Relaxed structures from a DFT study of interstitial Li at the C core of the basal 90° Shockley partial in SiC (P63mc)

They can include metastable forms and reference structures, such as a clean host or a free molecule. Learned potentials proposed many of the starting structures, and made any amorphous part.

The defect in the dipole's cell (C448LiSi448, charge +1), relaxed in r2SCAN:
897
Lattice="19.5527 -20.1928 -1.5565 17.7566 20.1928 1.5522 0 0 12.3107" pbc="T T T"
Si 8.962 -2.415 -0.177
C 8.888 -5.508 -0.06
C 17.579 -17.965 -0.014
Si 19.369 -17.341 -0.009
C 19.455 -15.449 -0.011
Si 15.939 -14.795 -0.011
Si 21.242 -14.822 -0.012
C 15.971 -12.904 -0.011
C 21.284 -12.921 -0.014
Si 14.206 -12.276 -0.011
Si 19.511 -12.287 -0.012
Si 24.851 -12.307 -0.022
C 14.205 -10.401 -0.012
C 19.521 -10.395 -0.012
C 24.866 -10.398 -0.016
Si 12.429 -9.793 -0.013
Si 17.742 -9.765 -0.011
Si 23.083 -9.754 -0.013
Si 28.433 -9.757 -0.018
C 12.412 -7.917 -0.017
C 17.721 -7.872 -0.01
C 23.076 -7.844 -0.01
C 28.442 -7.83 -0.01
Si 8.882 -7.36 -0.033
Si 14.172 -7.285 -0.011
Si 19.49 -7.241 -0.009
Si 24.857 -7.197 -0.009
Si 30.234 -7.203 -0.018
C 14.13 -5.406 -0.007
C 19.436 -5.35 -0.007
C 24.829 -5.285 -0.004
C 30.26 -5.287 -0.021
Si 10.643 -4.895 -0.016
Si 5.405 -4.819 -0.018
Si 15.877 -4.751 -0.005
Si 21.202 -4.706 -0.009
Si 32.081 -4.687 -0.012
Si 26.618 -4.617 0.031
C 10.649 -3.059 -0.004
C 5.487 -2.93 -0.014
C 15.776 -2.858 0.002
C 21.086 -2.811 -0.011
C 32.163 -2.783 -0.016
Si 13.995 -2.265 0.006
Si 3.785 -2.242 0.014
Si 19.268 -2.198 -0.006
Si 24.642 -2.115 0.012
Si 30.374 -2.106 -0.029
C 13.8 -0.371 0.03
C 19.057 -0.312 -0.003
C 36.011 -0.303 -0.005
C 26.563 -2.683 0.091
C 4.055 -0.347 0.075
Si 5.926 0.238 0.126
Si 12.03 0.204 0.087
Si 27.17 0.537 0.371
Si 9.386 0.105 1.337
C 8.066 -3.038 1.373
Si 25.079 0.534 1.404
C 8.982 2.057 1.397
C 20.231 -17.98 1.533
Si 22.037 -17.361 1.536
C 22.12 -15.466 1.528
C 16.807 -15.432 1.527
Si 18.584 -14.807 1.527
Si 23.917 -14.849 1.52
C 13.326 -12.882 1.528
C 18.624 -12.912 1.526
C 23.954 -12.939 1.519
Si 16.856 -12.281 1.527
Si 22.177 -12.294 1.524
C 11.549 -10.411 1.527
C 16.86 -10.398 1.527
C 22.191 -10.394 1.526
C 27.54 -10.407 1.52
Si 9.773 -9.811 1.525
Si 15.085 -9.777 1.528
Si 20.408 -9.761 1.528
Si 25.76 -9.752 1.523
C 9.764 -7.945 1.513
C 15.063 -7.893 1.527
C 20.391 -7.862 1.53
C 25.762 -7.831 1.528
Si 11.53 -7.33 1.528
Si 16.825 -7.258 1.53
Si 22.167 -7.225 1.529
Si 27.548 -7.185 1.533
C 6.253 -5.461 1.519
C 11.508 -5.466 1.532
C 16.772 -5.371 1.533
C 22.118 -5.33 1.531
C 27.557 -5.267 1.546
Si 8.025 -4.89 1.462
Si 13.244 -4.794 1.532
Si 18.528 -4.727 1.532
Si 23.892 -4.675 1.533
Si 29.384 -4.654 1.532
C 2.887 -2.872 1.544
C 13.169 -2.9 1.545
C 18.413 -2.833 1.534
C 23.775 -2.781 1.535
C 29.454 -2.758 1.533
Si 6.364 -2.371 1.533
Si 11.399 -2.335 1.536
Si 16.614 -2.218 1.543
Si 21.939 -2.175 1.533
Si 33.116 -2.172 1.527
C 21.693 -0.293 1.53
C 33.36 -0.28 1.501
Si 19.896 0.328 1.54
Si 35.16 0.337 1.525
Si 29.926 0.395 1.524
C 14.381 2.179 1.543
C 19.726 2.22 1.54
Si 5.174 2.798 1.546
Si 10.768 2.772 1.528
Si 16.16 2.824 1.542
Si 21.471 2.865 1.539
Si 31.858 2.894 1.544
C 5.25 4.697 1.533
C 10.689 4.662 1.523
C 16.069 4.714 1.539
C 21.397 4.749 1.544
C 31.921 4.78 1.543
Si 7.052 5.314 1.508
Si 12.476 5.324 1.535
Si 17.842 5.357 1.541
Si 28.427 5.457 1.548
C 7.078 7.231 1.523
C 12.445 7.23 1.536
C 17.799 7.251 1.542
C 23.119 7.282 1.547
C 28.426 7.322 1.543
Si 10.657 7.861 1.535
Si 16.016 7.873 1.541
Si 21.343 7.886 1.544
Si 26.651 7.913 1.549
C 10.659 9.775 1.539
C 16.008 9.766 1.542
C 21.329 9.764 1.543
C 26.644 9.775 1.539
Si 14.231 10.407 1.543
Si 19.558 10.396 1.543
Si 24.867 10.379 1.541
C 24.865 12.248 1.537
C 14.252 12.311 1.546
C 19.571 12.286 1.545
Si 16.04 12.931 1.546
Si 21.346 12.895 1.543
C 16.095 14.825 1.549
C 21.387 14.778 1.545
Si 27.661 -2.092 1.607
C 11.162 -0.436 1.608
C 1.344 -0.317 1.552
C 16.396 -0.331 1.559
Si 3.147 0.301 1.57
Si 14.583 0.285 1.589
C 3.352 2.193 1.551
C 30.083 2.288 1.558
C 24.911 2.386 1.551
Si 26.663 2.991 1.602
C 26.666 4.846 1.574
Si 23.149 5.403 1.551
Si 17.89 15.45 1.55
C 18.004 17.346 1.557
Si 16.255 17.995 1.553
C 28.156 -0.239 1.737
C 6.736 -0.535 1.773
C 8.243 -0.574 2.539
Si 8.796 -2.397 2.931
Si 8.881 -7.348 3.048
C 8.876 -5.485 3.026
Si 24.683 -2.119 3.044
C 24.41 -0.237 3.001
C 30.82 -0.248 3.015
Si 22.555 0.36 3.049
Si 7.934 2.714 2.972
C 7.957 4.635 3.018
C 17.575 -17.964 3.066
Si 19.365 -17.34 3.069
C 19.453 -15.448 3.066
Si 15.95 -14.782 3.067
Si 21.239 -14.821 3.065
C 15.977 -12.897 3.067
C 21.282 -12.92 3.063
Si 14.209 -12.278 3.069
Si 19.51 -12.287 3.066
Si 24.854 -12.31 3.055
C 14.207 -10.404 3.067
C 19.52 -10.395 3.067
C 24.867 -10.399 3.062
Si 12.432 -9.797 3.066
Si 17.741 -9.767 3.067
Si 23.084 -9.755 3.065
Si 28.433 -9.756 3.062
C 12.418 -7.928 3.062
C 17.72 -7.874 3.069
C 23.076 -7.845 3.067
C 28.442 -7.829 3.072
Si 14.174 -7.287 3.065
Si 19.489 -7.242 3.069
Si 24.858 -7.198 3.067
Si 30.234 -7.203 3.074
C 14.133 -5.408 3.067
C 19.434 -5.352 3.071
C 24.831 -5.289 3.069
C 30.262 -5.287 3.083
Si 5.405 -4.825 3.07
Si 10.617 -4.843 3.056
Si 15.875 -4.749 3.072
Si 21.2 -4.708 3.07
Si 32.087 -4.695 3.074
Si 26.621 -4.619 3.075
C 5.492 -2.946 3.08
C 10.571 -2.945 3.065
C 15.771 -2.853 3.079
C 21.08 -2.816 3.07
C 32.182 -2.801 3.079
C 26.571 -2.688 3.078
Si 3.78 -2.252 3.084
Si 13.983 -2.252 3.089
Si 19.265 -2.2 3.074
Si 30.412 -2.11 3.07
C 3.967 -0.352 3.113
C 13.704 -0.366 3.142
C 19.047 -0.315 3.072
C 36 -0.301 3.075
Si 0.501 0.321 3.094
Si 17.252 0.311 3.086
Si 32.563 0.361 3.052
C 6.068 2.126 3.064
C 11.669 2.116 3.081
C 17.071 2.205 3.078
C 22.355 2.246 3.08
C 32.711 2.256 3.077
C 27.527 2.377 3.148
Si 13.462 2.786 3.087
Si 18.829 2.844 3.077
Si 24.072 2.929 3.101
Si 34.485 2.871 3.077
Si 29.277 2.999 3.093
C 13.379 4.683 3.075
C 18.742 4.731 3.079
C 24.031 4.8 3.1
C 29.301 4.851 3.083
Si 9.758 5.284 3.061
Si 15.162 5.339 3.079
Si 20.503 5.374 3.081
Si 25.784 5.444 3.107
Si 31.071 5.436 3.082
C 9.759 7.209 3.07
C 15.123 7.24 3.079
C 20.464 7.262 3.082
C 25.77 7.31 3.091
Si 7.978 7.868 3.066
Si 13.336 7.865 3.079
Si 18.685 7.879 3.081
Si 23.994 7.901 3.086
Si 29.311 7.917 3.083
C 13.333 9.769 3.081
C 18.672 9.765 3.081
C 23.983 9.768 3.081
Si 11.554 10.423 3.079
Si 16.9 10.401 3.081
Si 22.211 10.388 3.081
C 11.569 12.345 3.083
C 16.919 12.298 3.084
C 22.215 12.268 3.081
Si 18.699 12.918 3.084
Si 23.988 12.862 3.076
Si 13.367 12.954 3.083
C 18.752 14.808 3.088
C 13.411 14.853 3.085
Si 20.536 15.425 3.087
Si 15.221 15.468 3.087
C 15.328 17.366 3.089
Si 18.908 17.978 3.096
Si 5.754 0.236 3.156
Si 11.833 0.214 3.203
Si 27.876 0.564 3.443
Si 8.323 0.204 4.329
C 8.049 -3.022 4.514
Si 29.97 0.541 4.473
C 8.794 2.073 4.496
C 20.23 -17.978 4.607
Si 22.034 -17.358 4.61
C 22.119 -15.464 4.602
C 16.805 -15.434 4.606
Si 18.583 -14.809 4.607
Si 23.917 -14.847 4.594
C 13.323 -12.89 4.607
C 18.623 -12.913 4.605
C 23.954 -12.938 4.594
Si 16.857 -12.281 4.607
Si 22.177 -12.294 4.601
C 11.55 -10.411 4.605
C 16.86 -10.397 4.607
C 22.191 -10.394 4.603
C 27.539 -10.408 4.597
Si 9.773 -9.812 4.6
Si 15.085 -9.776 4.606
Si 20.409 -9.76 4.605
Si 25.76 -9.751 4.601
C 9.766 -7.948 4.587
C 15.062 -7.891 4.606
C 20.393 -7.86 4.607
C 25.761 -7.829 4.607
Si 11.529 -7.328 4.593
Si 16.824 -7.257 4.608
Si 22.17 -7.222 4.607
Si 27.544 -7.176 4.611
C 6.254 -5.469 4.601
C 11.507 -5.461 4.587
C 16.771 -5.371 4.61
C 22.125 -5.325 4.608
C 27.534 -5.243 4.625
Si 8.016 -4.883 4.566
Si 13.249 -4.802 4.606
Si 18.527 -4.727 4.61
Si 23.903 -4.668 4.606
Si 29.338 -4.603 4.608
C 2.888 -2.867 4.624
C 13.18 -2.918 4.616
C 18.411 -2.833 4.613
C 23.809 -2.766 4.599
C 29.337 -2.63 4.605
Si 11.414 -2.371 4.634
Si 6.368 -2.308 4.618
Si 16.614 -2.218 4.618
Si 21.951 -2.173 4.603
Si 33.127 -2.173 4.609
C 1.357 -0.318 4.642
C 16.407 -0.331 4.624
C 21.694 -0.293 4.579
C 33.361 -0.281 4.607
Si 14.602 0.287 4.642
Si 19.895 0.328 4.601
Si 35.158 0.338 4.617
Si 25.119 0.387 4.6
C 3.367 2.188 4.634
C 14.402 2.181 4.618
C 19.722 2.22 4.614
C 24.958 2.285 4.632
C 30.141 2.391 4.622
Si 10.684 2.686 4.592
Si 5.198 2.783 4.628
Si 16.168 2.827 4.618
Si 21.465 2.865 4.616
Si 31.892 2.937 4.618
C 10.655 4.619 4.602
C 5.256 4.686 4.612
C 16.074 4.715 4.616
C 21.394 4.75 4.62
C 26.663 4.833 4.649
C 31.941 4.809 4.619
Si 7.061 5.295 4.584
Si 12.455 5.3 4.611
Si 17.845 5.358 4.618
Si 23.142 5.415 4.627
Si 28.427 5.446 4.632
C 7.081 7.221 4.599
C 12.436 7.217 4.614
C 17.801 7.252 4.619
C 23.115 7.29 4.624
C 28.426 7.315 4.624
Si 10.654 7.86 4.61
Si 16.017 7.873 4.618
Si 21.341 7.889 4.621
Si 26.652 7.912 4.627
C 10.658 9.775 4.615
C 16.008 9.767 4.619
C 21.327 9.766 4.62
C 26.644 9.773 4.617
Si 14.231 10.408 4.618
Si 19.557 10.396 4.621
Si 24.868 10.38 4.618
C 14.251 12.313 4.622
C 19.57 12.286 4.622
C 24.866 12.252 4.614
Si 16.04 12.932 4.623
Si 21.345 12.894 4.621
C 16.095 14.826 4.625
C 21.386 14.776 4.624
Si 17.89 15.451 4.627
C 18.003 17.349 4.634
Si 16.251 17.995 4.63
Si 27.38 -2.064 4.673
C 6.58 -0.407 4.701
Si 3.173 0.297 4.67
Si 26.669 2.972 4.676
C 11.023 -0.538 4.843
C 26.894 -0.232 4.799
C 9.48 -0.561 5.527
Si 8.971 -2.397 5.981
C 17.579 -17.965 6.142
Si 19.369 -17.341 6.146
C 19.455 -15.449 6.145
Si 15.939 -14.795 6.144
Si 21.242 -14.822 6.143
C 15.971 -12.905 6.144
C 21.284 -12.921 6.141
Si 14.206 -12.276 6.144
Si 19.511 -12.287 6.143
Si 24.851 -12.306 6.133
C 14.205 -10.402 6.144
C 19.521 -10.395 6.144
C 24.865 -10.397 6.139
Si 12.43 -9.793 6.143
Si 17.742 -9.765 6.145
Si 23.083 -9.754 6.142
Si 28.433 -9.756 6.136
C 12.412 -7.917 6.139
C 17.721 -7.872 6.146
C 23.076 -7.844 6.145
C 28.442 -7.829 6.145
Si 8.883 -7.361 6.124
Si 14.171 -7.285 6.145
Si 19.49 -7.241 6.146
Si 24.857 -7.196 6.146
Si 30.234 -7.202 6.137
C 8.89 -5.51 6.098
C 14.13 -5.405 6.149
C 19.436 -5.35 6.148
C 30.26 -5.287 6.134
Si 10.644 -4.893 6.141
Si 5.404 -4.819 6.138
Si 21.202 -4.706 6.147
Si 32.081 -4.687 6.143
C 5.484 -2.931 6.142
C 21.086 -2.811 6.144
C 32.163 -2.783 6.139
Si 19.268 -2.198 6.15
Si 30.375 -2.106 6.127
C 24.234 -0.261 6.103
C 30.642 -0.216 6.079
Si 22.491 0.35 6.129
Si 32.496 0.372 6.125
C 11.693 2.122 6.128
Si 7.948 2.725 6.085
Si 13.472 2.799 6.145
C 7.959 4.645 6.12
C 13.385 4.691 6.149
Si 9.759 5.29 6.134
C 9.76 7.214 6.146
Si 7.978 7.867 6.142
C 24.829 -5.285 6.152
Si 15.875 -4.749 6.15
Si 26.618 -4.617 6.186
C 10.651 -3.059 6.154
C 15.773 -2.857 6.157
C 26.563 -2.683 6.247
Si 13.991 -2.256 6.16
Si 3.784 -2.241 6.17
Si 24.642 -2.115 6.167
C 13.785 -0.365 6.183
C 4.048 -0.347 6.23
C 19.057 -0.312 6.152
C 36.01 -0.303 6.15
Si 11.994 0.229 6.228
Si 0.495 0.323 6.168
Si 17.246 0.311 6.165
C 6.098 2.139 6.183
C 17.073 2.204 6.158
C 22.346 2.246 6.151
C 32.699 2.257 6.155
C 27.515 2.353 6.227
Si 18.831 2.842 6.156
Si 24.067 2.933 6.154
Si 29.269 2.947 6.176
Si 34.481 2.868 6.158
C 18.743 4.729 6.157
C 24.028 4.802 6.159
C 29.294 4.82 6.169
Si 15.166 5.343 6.152
Si 20.504 5.373 6.159
Si 25.783 5.441 6.181
Si 31.064 5.425 6.16
C 15.125 7.242 6.155
C 20.464 7.261 6.16
C 25.77 7.309 6.168
Si 13.338 7.865 6.151
Si 18.686 7.879 6.159
Si 23.994 7.901 6.163
Si 29.311 7.918 6.16
C 13.335 9.768 6.155
C 18.672 9.765 6.159
C 23.983 9.768 6.158
Si 11.557 10.42 6.155
Si 16.9 10.401 6.159
Si 22.211 10.387 6.159
C 11.575 12.335 6.161
C 16.918 12.299 6.161
C 22.215 12.267 6.159
Si 18.699 12.918 6.162
Si 23.989 12.858 6.155
Si 13.369 12.952 6.162
C 13.417 14.85 6.167
C 18.752 14.809 6.165
Si 20.536 15.427 6.165
Si 15.224 15.467 6.166
C 15.334 17.365 6.17
Si 18.909 17.979 6.176
Si 5.918 0.241 6.285
Si 27.17 0.537 6.526
Si 9.407 0.203 7.359
C 8.067 -3.034 7.524
Si 8.026 -4.886 7.616
Si 25.079 0.534 7.559
C 8.971 2.096 7.561
Si 10.755 2.768 7.642
C 20.231 -17.98 7.689
Si 22.036 -17.361 7.691
C 22.12 -15.466 7.684
C 16.807 -15.432 7.682
Si 18.584 -14.807 7.682
Si 23.917 -14.848 7.674
C 13.326 -12.883 7.684
C 18.624 -12.912 7.682
C 23.954 -12.938 7.674
Si 16.856 -12.281 7.682
Si 22.177 -12.293 7.679
C 11.55 -10.411 7.683
C 16.86 -10.398 7.682
C 22.191 -10.394 7.681
C 27.539 -10.404 7.675
Si 9.773 -9.811 7.681
Si 15.085 -9.777 7.683
Si 20.408 -9.761 7.683
Si 25.759 -9.75 7.678
C 9.765 -7.946 7.67
C 15.063 -7.893 7.683
C 20.391 -7.861 7.685
C 25.761 -7.83 7.684
Si 11.53 -7.329 7.684
Si 16.825 -7.257 7.685
Si 22.167 -7.225 7.684
Si 27.548 -7.185 7.688
C 6.254 -5.46 7.674
C 11.509 -5.465 7.689
C 16.772 -5.37 7.688
C 22.118 -5.33 7.686
C 27.557 -5.267 7.701
Si 13.242 -4.789 7.687
Si 18.527 -4.726 7.687
Si 23.892 -4.675 7.688
Si 29.384 -4.654 7.687
C 2.885 -2.873 7.699
C 13.167 -2.895 7.7
C 18.412 -2.832 7.69
C 23.775 -2.781 7.691
C 29.455 -2.758 7.688
Si 6.366 -2.366 7.684
Si 11.397 -2.313 7.686
Si 16.612 -2.217 7.697
Si 21.939 -2.175 7.688
Si 33.116 -2.172 7.683
C 1.341 -0.317 7.707
C 16.393 -0.33 7.713
C 21.693 -0.293 7.685
C 33.36 -0.28 7.656
Si 3.143 0.302 7.724
Si 14.577 0.287 7.735
Si 19.896 0.328 7.695
Si 35.16 0.337 7.68
Si 29.926 0.395 7.68
C 3.352 2.194 7.706
C 14.393 2.181 7.694
C 19.726 2.221 7.695
C 30.083 2.288 7.714
C 24.911 2.386 7.707
Si 5.176 2.799 7.696
Si 16.165 2.825 7.694
Si 21.472 2.865 7.694
Si 31.858 2.894 7.699
C 5.249 4.698 7.688
C 10.69 4.668 7.675
C 16.073 4.715 7.693
C 21.397 4.749 7.699
C 26.666 4.846 7.729
C 31.922 4.78 7.699
Si 7.053 5.314 7.657
Si 12.476 5.326 7.685
Si 17.844 5.358 7.695
Si 23.149 5.403 7.706
Si 28.427 5.457 7.704
C 7.078 7.232 7.678
C 12.445 7.233 7.692
C 17.8 7.252 7.697
C 23.119 7.282 7.703
C 28.426 7.322 7.699
Si 10.657 7.865 7.684
Si 16.017 7.874 7.695
Si 21.343 7.886 7.699
Si 26.651 7.913 7.704
C 10.659 9.778 7.693
C 16.008 9.767 7.697
C 21.328 9.764 7.698
C 26.644 9.775 7.695
Si 14.231 10.408 7.695
Si 19.558 10.396 7.698
Si 24.867 10.379 7.697
C 24.865 12.247 7.692
C 14.252 12.312 7.7
C 19.571 12.286 7.7
Si 16.04 12.932 7.701
Si 21.345 12.895 7.699
C 16.095 14.825 7.704
C 21.386 14.778 7.7
Si 17.89 15.45 7.705
C 18.003 17.346 7.712
Si 16.254 17.995 7.708
Si 27.661 -2.092 7.763
C 11.155 -0.416 7.753
Si 26.663 2.991 7.757
C 6.738 -0.529 7.915
C 28.156 -0.239 7.893
C 8.269 -0.534 8.618
Si 8.804 -2.37 9.063
Si 7.934 2.726 9.106
C 17.575 -17.964 9.221
Si 19.365 -17.34 9.225
C 19.453 -15.448 9.222
Si 15.949 -14.782 9.222
Si 21.239 -14.821 9.22
C 15.977 -12.897 9.222
C 21.282 -12.92 9.219
Si 14.209 -12.278 9.224
Si 19.51 -12.287 9.221
Si 24.853 -12.308 9.211
C 14.207 -10.404 9.223
C 19.52 -10.395 9.222
C 24.867 -10.398 9.217
Si 12.432 -9.797 9.221
Si 17.741 -9.767 9.223
Si 23.083 -9.755 9.22
Si 28.432 -9.755 9.217
C 12.418 -7.927 9.217
C 17.72 -7.874 9.224
C 23.076 -7.845 9.223
C 28.442 -7.829 9.228
Si 8.882 -7.346 9.203
Si 14.174 -7.285 9.22
Si 19.489 -7.242 9.224
Si 24.858 -7.197 9.223
Si 30.234 -7.202 9.23
C 8.878 -5.483 9.179
C 14.133 -5.406 9.222
C 19.434 -5.352 9.226
C 24.831 -5.288 9.224
C 30.262 -5.287 9.239
Si 5.405 -4.825 9.222
Si 10.617 -4.836 9.208
Si 15.875 -4.747 9.227
Si 21.2 -4.708 9.225
Si 32.087 -4.695 9.229
Si 26.621 -4.619 9.23
C 5.491 -2.945 9.231
C 10.573 -2.934 9.217
C 15.769 -2.852 9.234
C 21.08 -2.816 9.226
C 32.183 -2.801 9.234
C 26.571 -2.688 9.234
Si 3.779 -2.252 9.237
Si 13.981 -2.248 9.242
Si 19.265 -2.199 9.229
Si 24.683 -2.119 9.199
Si 30.412 -2.11 9.225
C 19.047 -0.315 9.227
C 36 -0.301 9.231
C 24.41 -0.237 9.156
C 30.82 -0.248 9.17
Si 0.5 0.321 9.25
Si 17.252 0.312 9.239
Si 22.555 0.36 9.204
Si 32.563 0.361 9.208
C 6.068 2.13 9.219
C 11.689 2.138 9.204
C 17.073 2.206 9.234
C 22.355 2.246 9.236
C 32.711 2.256 9.232
Si 13.482 2.796 9.227
Si 18.83 2.845 9.232
Si 34.485 2.871 9.232
Si 29.277 2.999 9.248
C 7.958 4.646 9.175
C 13.386 4.691 9.227
C 18.743 4.731 9.234
C 29.301 4.851 9.238
Si 9.755 5.309 9.195
Si 15.169 5.344 9.231
Si 20.504 5.374 9.237
Si 31.071 5.436 9.237
C 9.758 7.223 9.221
C 15.126 7.244 9.234
C 20.464 7.262 9.237
C 25.77 7.31 9.247
Si 7.975 7.873 9.219
Si 13.34 7.873 9.23
Si 18.686 7.879 9.236
Si 23.994 7.901 9.242
Si 29.311 7.917 9.238
C 13.334 9.774 9.235
C 18.672 9.766 9.237
C 23.983 9.768 9.236
Si 11.554 10.425 9.233
Si 16.9 10.401 9.236
Si 22.211 10.388 9.237
C 11.569 12.346 9.239
C 16.918 12.299 9.239
C 22.216 12.268 9.237
Si 18.699 12.918 9.24
Si 23.989 12.863 9.231
Si 13.367 12.954 9.238
C 18.752 14.807 9.243
C 13.411 14.853 9.24
Si 20.535 15.425 9.242
Si 15.221 15.469 9.243
C 15.328 17.367 9.245
C 3.966 -0.352 9.266
C 13.7 -0.361 9.297
Si 5.751 0.237 9.297
Si 11.831 0.228 9.337
C 27.527 2.377 9.304
Si 24.072 2.929 9.256
C 24.031 4.8 9.256
Si 25.784 5.444 9.263
Si 18.907 17.978 9.252
Si 27.876 0.564 9.599
Si 8.304 0.181 10.419
Si 29.97 0.541 10.628
C 8.793 2.104 10.634
Si 23.917 -14.847 10.75
C 9.766 -7.947 10.741
Si 11.529 -7.327 10.747
C 11.507 -5.459 10.741
Si 8.016 -4.878 10.713
C 8.051 -3.014 10.654
C 21.693 -0.293 10.735
Si 10.765 2.82 10.655
C 10.671 4.68 10.744
Si 7.06 5.302 10.735
C 20.231 -17.978 10.762
Si 22.034 -17.358 10.766
C 22.12 -15.464 10.758
C 16.805 -15.434 10.761
Si 18.583 -14.809 10.762
C 13.323 -12.889 10.763
C 18.623 -12.913 10.761
C 23.954 -12.938 10.75
Si 16.856 -12.281 10.762
Si 22.177 -12.293 10.756
C 11.55 -10.411 10.76
C 16.86 -10.397 10.762
C 22.191 -10.394 10.759
C 27.539 -10.408 10.753
Si 9.774 -9.812 10.755
Si 15.085 -9.776 10.761
Si 20.409 -9.76 10.761
Si 25.759 -9.751 10.757
C 15.062 -7.891 10.761
C 20.393 -7.86 10.762
C 25.761 -7.829 10.762
Si 16.824 -7.257 10.762
Si 22.17 -7.222 10.762
Si 27.544 -7.176 10.767
C 6.254 -5.466 10.755
C 16.772 -5.371 10.765
C 22.125 -5.325 10.764
C 27.534 -5.243 10.78
Si 13.248 -4.801 10.761
Si 18.527 -4.727 10.765
Si 23.903 -4.668 10.762
Si 29.338 -4.603 10.764
C 2.889 -2.866 10.779
C 13.179 -2.915 10.771
C 18.411 -2.833 10.768
C 23.809 -2.766 10.754
C 29.337 -2.63 10.76
Si 11.412 -2.37 10.786
Si 6.366 -2.311 10.766
Si 16.614 -2.218 10.772
Si 21.951 -2.173 10.758
Si 33.127 -2.173 10.765
Si 27.38 -2.064 10.829
C 6.578 -0.409 10.842
C 1.359 -0.317 10.798
C 16.408 -0.33 10.779
C 33.361 -0.281 10.763
Si 3.175 0.297 10.824
Si 14.606 0.289 10.792
Si 19.894 0.328 10.756
Si 35.158 0.338 10.773
Si 25.119 0.387 10.755
C 3.367 2.188 10.789
C 14.402 2.183 10.771
C 19.721 2.22 10.77
C 24.958 2.284 10.788
C 30.141 2.391 10.777
Si 5.194 2.784 10.777
Si 16.171 2.829 10.772
Si 21.465 2.865 10.772
Si 31.892 2.937 10.773
Si 26.669 2.972 10.831
C 5.257 4.688 10.768
C 16.075 4.717 10.771
C 21.394 4.75 10.775
C 26.663 4.833 10.805
C 31.941 4.809 10.774
Si 12.479 5.33 10.761
Si 17.846 5.359 10.773
Si 23.142 5.416 10.782
Si 28.427 5.446 10.787
C 7.082 7.224 10.756
C 12.443 7.233 10.768
C 17.801 7.253 10.775
C 23.115 7.29 10.78
C 28.426 7.315 10.779
Si 10.655 7.866 10.764
Si 16.018 7.875 10.773
Si 21.341 7.889 10.777
Si 26.652 7.912 10.782
C 10.658 9.778 10.771
C 16.008 9.768 10.775
C 21.327 9.766 10.776
C 26.644 9.773 10.773
Si 14.232 10.41 10.774
Si 19.557 10.396 10.776
Si 24.869 10.381 10.774
C 14.251 12.314 10.777
C 19.57 12.286 10.778
C 24.867 12.253 10.769
Si 16.04 12.932 10.778
Si 21.345 12.895 10.776
C 16.095 14.826 10.781
C 21.386 14.777 10.779
Si 17.89 15.451 10.783
C 18.002 17.349 10.789
Si 16.251 17.995 10.786
C 11.022 -0.53 11.007
C 26.894 -0.232 10.954
C 9.451 -0.585 11.68
Li 9.889 1.285 11.922
C 30.642 -0.216 12.235
Si 7.916 2.746 12.242
C 24.233 -0.262 12.259
Si 0.497 0.323 12.324
Si 17.247 0.312 12.321
Si 22.491 0.35 12.284
Si 32.496 0.372 12.28
C 6.093 2.139 12.337
C 11.688 2.134 12.272
C 17.07 2.205 12.315
C 22.346 2.246 12.306
C 32.699 2.257 12.311
Si 13.48 2.803 12.299
Si 18.83 2.842 12.312
Si 24.067 2.933 12.31
Si 29.269 2.947 12.331
Si 34.481 2.868 12.314
C 7.961 4.65 12.277
C 13.384 4.694 12.303
C 18.743 4.729 12.313
C 24.028 4.802 12.314
C 29.294 4.82 12.324
Si 9.761 5.299 12.297
Si 15.168 5.344 12.309
Si 20.504 5.373 12.315
Si 25.783 5.441 12.336
Si 31.064 5.425 12.315
C 9.76 7.216 12.302
C 15.126 7.243 12.311
C 20.464 7.261 12.316
C 25.77 7.309 12.323
Si 7.977 7.869 12.298
Si 13.34 7.871 12.31
Si 18.685 7.879 12.314
Si 23.994 7.901 12.319
Si 29.311 7.918 12.316
C 13.335 9.771 12.312
C 18.672 9.765 12.315
C 23.983 9.768 12.313
Si 11.556 10.42 12.312
Si 16.9 10.401 12.315
Si 22.211 10.387 12.314
C 11.574 12.334 12.317
C 16.918 12.299 12.317
C 22.216 12.268 12.314
Si 18.699 12.918 12.317
Si 23.989 12.86 12.31
Si 13.369 12.951 12.318
C 13.417 14.849 12.322
C 18.752 14.809 12.32
Si 20.536 15.427 12.32
Si 15.224 15.467 12.322
C 15.334 17.365 12.325
Si 18.91 17.979 12.332
C 27.515 2.353 12.382
